First-principles data

compound & space group & functional & remark & energy of mixing from WSeTe and WSTe in the Pm structure [meV/atom] \\
\hline
W$_{4}$SeS$_{3}$Te$_{4}$ & Cm & SOGGA & doubtful: it includes the strain energy of another functional's geometry & 2.039 \\